crystal & symmetry & method & remark & fractional area of the dominant set of symmetry-equivalent faces on the Wulff polyhedron [%] \\
\hline
Co$_{2}$CrTi$_{3}$ & Cmmm & r2SCAN meta-GGA & 70% if the elements aren't told apart & 39 \\